| compound | symmetry | system | method | remark | result |
|---|---|---|---|---|---|
| hexagonal LaB4C4 | #187 | ε_biax = +2.4% in the (0001) plane, all other strains zero | AM05 | - | D(E) averaged from about 0.2 eV below to about 0.2 eV above E_F 0.443 states/eV per atom |
| ZrPdGa | P63/mmc | - | OFR2 | - | D(E) averaged from about 0.2 eV below to about 0.2 eV above E_F 0.513 states/eV per atom |
| tetragonal La2AsBi | #123 | - | LDA (VWN)+SOC | - | D(E) averaged from about 0.2 eV below to about 0.2 eV above E_F 0.128 states/eV per atom |
| cubic MgHfNi4 | #216 | (001) biaxial strain, ε = -2.4% | optB86b-vdW | - | D(E) averaged from about 0.2 eV below to about 0.2 eV above E_F 0.672 states/eV per atom; E(ε) − E(0) 11.69 meV per atom; average in-plane stress (σ_xx + σ_yy)/2 (tensile > 0) -6.167 GPa |
| tetragonal Hf2NbGe2 | #127 | - | DFT-LDA | - | D(E) averaged from about 0.2 eV below to about 0.2 eV above E_F 0.435 states/eV per atom |
| Pd2AuCuSn4 | P-3m1 | on the lattice of Co2AuCuSn4 | r2SCAN meta-GGA | - | D(E) averaged from about 0.2 eV below to about 0.2 eV above E_F 0.317 states/eV per atom |
| monoclinic SbOI3 | #12 | - | TASK | - | D(E) averaged from about 0.2 eV below to about 0.2 eV above E_F 0.329 states/eV per atom |
| cubic Ba2MoWO6 | #225 | - | HSE06 hybrid DFT | - | D(E) averaged from about 0.2 eV below to about 0.2 eV above E_F 0.123 states/eV per atom; spin polarisation of the electronic states near the Fermi level -100 %; maximum local spin moment 2.104 Bohr magnetons |
| orthorhombic La2FeRhGe4 | #38 | (010) biaxial strain, ε = -0.75% | DFT (PBEsol) | doubtful: the average over energy may be far from the value at the Fermi level itself, and can even change the other way | D(E) averaged from about 0.2 eV below to about 0.2 eV above E_F 0.482 states/eV per atom |
| Ni2CuTi5 | Imm2 | - | DFT (PBEsol) | - | D(E) averaged from about 0.2 eV below to about 0.2 eV above E_F 1.447 states/eV per atom; arithmetic mean of the Voigt and Reuss shear moduli 27.76 GPa; VRH-averaged elastic modulus E 78.30 GPa; Poisson's ratio (Voigt–Reuss–Hill average) 0.410; polycrystalline longitudinal sound velocity 5.393 km/s; isotropic aggregate V_S 2.104 km/s |
| orthorhombic Mo2NiCuAl6 | #38 | - | DFT-LDA | - | D(E) averaged from about 0.2 eV below to about 0.2 eV above E_F 0.449 states/eV per atom |
| orthorhombic In2Al2PAs3 | #65 | - | PBEsol+D3 | - | D(E) averaged from about 0.2 eV below to about 0.2 eV above E_F 0.477 states/eV per atom |
| cubic TiCoFe4 | #216 | - | r2SCAN meta-GGA | doubtful | D(E) averaged from about 0.2 eV below to about 0.2 eV above E_F 0.906 states/eV per atom; spin polarisation of the electronic states near the Fermi level -72.86 %; maximum local spin moment 2.534 Bohr magnetons |
| tetragonal FeRhPdMn | #119 | - | LDA (VWN) | - | D(E) averaged from about 0.2 eV below to about 0.2 eV above E_F 0.863 states/eV per atom; average Fermi velocity 2.793 10⁵ m/s; maximum local spin moment 3.120 Bohr magnetons |
| RhLi7 | Fm-3m | - | HSE06 hybrid DFT | - | D(E) averaged from about 0.2 eV below to about 0.2 eV above E_F 0.294 states/eV per atom |
| Ir5Ni3 | I-4m2 | -0.8% biaxial strain in the (001) plane | TM | - | D(E) averaged from about 0.2 eV below to about 0.2 eV above E_F 1.574 states/eV per atom |
| Ag5Au3 | P2/m | - | r2SCAN meta-GGA | - | D(E) averaged from about 0.2 eV below to about 0.2 eV above E_F 0.245 states/eV per atom; arithmetic mean of the Voigt and Reuss shear moduli 29.34 GPa; VRH-averaged elastic modulus E 81.39 GPa; Poisson's ratio (Voigt–Reuss–Hill average) 0.387; polycrystalline longitudinal sound velocity 3.433 km/s; isotropic aggregate V_S 1.474 km/s |
| Sc3IrO | R-3c | - | DFT (PBEsol) | - | D(E) averaged from about 0.2 eV below to about 0.2 eV above E_F 1.022 states/eV per atom |
| cubic MgTaRh2 | #225 | - | BLYP | - | D(E) averaged from about 0.2 eV below to about 0.2 eV above E_F 0.847 states/eV per atom; average Fermi velocity 2.948 10⁵ m/s |
| rhombohedral Te3As4 | #166 | - | rev-vdW-DF2 | - | D(E) averaged from about 0.2 eV below to about 0.2 eV above E_F 0.089 states/eV per atom |
| trigonal AuPd2AgSn2 | #156 | constrained to the AuPd2NiSn2 lattice | DFT-LDA | - | D(E) averaged from about 0.2 eV below to about 0.2 eV above E_F 0.313 states/eV per atom |
| tetragonal Sc3CoCu2 | #123 | - | PBEsol+SOC | - | D(E) averaged from about 0.2 eV below to about 0.2 eV above E_F 0.743 states/eV per atom; maximum local spin moment 0.376 Bohr magnetons; largest single-atom μ_orb (magnitude) 0.024 Bohr magnetons |
| rhombohedral Hf3Zr3PtCu | #146 | - | DFT-LDA | - | D(E) averaged from about 0.2 eV below to about 0.2 eV above E_F 1.230 states/eV per atom |
| orthorhombic BAl3N2As2 | #35 | - | vdW-DF-cx | - | D(E) averaged from about 0.2 eV below to about 0.2 eV above E_F 0.239 states/eV per atom |